Calculated properties

| Formula | Symmetry | Case | Method | Calculated E_g [eV] |
|---|---|---|---|---|
| Ge₂CO₆ | C2, monoclinic | biaxial ε_∥ = -0.8%, (001) plane | HSE06@PBE | 5.70 |
| Ge₃Si₃N₈ | Pm, monoclinic | biaxial ε_∥ = +3%, (100) plane | HSE06@PBE | 3.87 |
| Al₂Nb₃TiC₂ | P-3m1, trigonal | biaxial ε_∥ = -2%, (0001) plane | PBE | 0.00 |
| PdPt | Pm-3m, cubic | - | r²SCAN | 0.00 |